formula	space group	system	theory	remark	result
interstitial O in a-InGaZnO4 cooled at a rate of 3 K ps⁻¹	-	where the defect of charge 0 is a peroxide species, first O coordinated to Ga at 1.93 and 1.94 Å, second to In at 2.25 Å and Zn at 2.38 Å	HSE06 (relaxed in HSE06)	a learned potential made the glass; not checked against measurements, and a related check on crystals missed; one site in one model	(-1/0) level's depth below the conduction band minimum 0.55 eV; (-2/-1) level's depth below the conduction band minimum 1.10 eV; (-2/0) level relative to the valence band maximum 1.77 eV; (-1/0) level relative to the valence band maximum 2.05 eV; (-2/-1) level relative to the valence band maximum 1.50 eV
wurtzite gallium(III) nitride	P63mc	Ti on the Ga site	r2SCAN with HSE06 band edges + a polaron self-interaction correction	this method missed its lab check on levels	ZPL energy for hole capture by the 0 charge state 2.93 eV; dFC (hole capture, initial charge state 0) 0.56 eV; mean phonon energy Eph for capture of a hole by the 0 charge state 79 meV; lower bound to the Huang-Rhys S factor for hole capture at a centre in charge state 0 7.1; classical barrier for nonradiative hole capture in charge state 0 2.49 eV; emission bandwidth at 300 K for hole capture by a center of charge 0 0.52 eV
ligand-elimination step Ir(CH2CHCH2)* + O* → Ir* + CH2CH(CH2)O* on Ir(211)	-	-	optB88-vdW//rev-vdW-DF2	this method puts whole depositions too far uphill	ΔEr (each adsorbed species calculated separately) 1.23 eV
gas-phase dissociative ionization e⁻ + tfac → CH3C(O)CHCO + CF3⁺ + 2 e⁻	-	parent molecule: the neutral radical of the trifluoroacetylacetonato ligand	ωB97M-V//ωB97X-D3(BJ)	not checked against measurements	thermodynamic threshold (T = 0 K) 10.13 eV
Si2Cl6 adsorbed on AlN(0001), with NH2 on three in four of the top Al atoms and NH3 on the rest	-	coverage 1.00 per nm², intact	r2SCAN+rVV10	the slab has an unscreened polarization field; at best metastable, as a reacted form is lower in r2SCAN+rVV10	d_min(Cl_ads···H_surf), nonbonded 2.77 Å; largest change in Si–Si bond distance upon adsorption 0.030 Å; largest Si-Cl bond length change upon adsorption 0.008 Å
Ru(CH3CH(CH2)CH3)F4 on Al-terminated RuAl(100)	-	-	rev-vdW-DF2	-	minimum adsorbate–surface Ru–Al distance 2.73 Å; minimum adsorbate–surface F–Al distance 1.78 Å; Ru–C bond length in the adsorbate 2.08 Å; maximum C-C bond length within the adsorbate 1.54 Å; largest Ru-F bond length inside the adsorbate 2.14 Å
gas-phase dissociation GaCl3(AsH3)⁺ (in loosely held pieces) → GaCl2(AsH3)⁺ + Cl	-	-	ωB97M-V//ωB97X-D3(BJ)	not checked against measurements; DFT may falsely share the charge between the ion's pieces	E_diss at 0 K 1.47 eV
reaction of [Ru(C2H3N3)(H2O)5]³⁺ with C2H3N3 in water to yield [Ru(C2H3N3)2(H2O)4]³⁺ and H2O	-	ligand, in any protonation state: 1,2,4-triazole	r2SCAN-D4/SMD//B3LYP-D4 with 12 explicit outer waters	the same calculation in ωB97M-V/SMD missed its lab check; the method's mean absolute error on like measurements is 1.9 log units	log10 of the complex formation constant at 25 °C 6.5